LiEuPS$_4$ (space group I4$_1$/acd), temperature: 300 K by DFT (r2SCAN) => median free path (heat carriers) 59 nm, median speed (heat carriers) 2.0 km/s, median lifetime (heat carriers) 20 ps